- CuAl2 (copper dialuminide) (I4/mcm), point defect Ta(Al): RPBE + defect scattering theory (remark: not checked against measurements) orientationally averaged specific residual resistivity (dilute limit) 12.6 μΩ cm per at.%
- antipolar orthorhombic (Pbca) Hf0.5Zr0.5O2 doped with 6.25 cat.% La, charge-compensated by oxygen vacancies on 1.56% of the O sites, on a (111) polar-phase template at +1% epitaxial strain, in its own energetically favored orientation, one Hf15Zr15La2O63 quasirandom configuration: HSE06 on r2SCAN+rVV10 geometries (remark: not checked against measurements) computed band gap (counting any defect levels) 5.22 eV
- diamond cubic silicon, point defect V(Si), charge -1, spin 1/2, about C2v symmetry, nucleus: Si with 4 Si at 2.36 to 2.38 Å, 4.05 Å from the atom with the most spin, mean of 2 alike: HSE06 (remark: not the lowest state that a search found; the ground state is unsure) atomic spin population (Voronoi partitioning) 0.032 electrons, s contribution to the site's PAW-sphere spin magnetisation 0.003 electrons, p contribution to the site's PAW-sphere spin magnetisation 0.011 electrons, d-orbital spin population in the atom's PAW sphere 0.001 electrons
- amorphous Ta2O5 with 4.7 OH per nm², reaction O-H* + RuCpEt(CO)2 → O-RuEt(CO)2* + CpH (RuCpEt(CO)2 = dicarbonyl(cyclopentadienyl)(ethyl)ruthenium), 1.27 nm² cell: rev-vdW-DF2//r2SCAN+rVV10 (remark: not checked against measurements; one patch of a glass that a learned potential made; the slab has a lower form) ΔE, separated reactants → adsorbed products -0.10 eV, reaction energy including product desorption, relative to the separated reactants 0.83 eV, E_des of the gaseous product 0.94 eV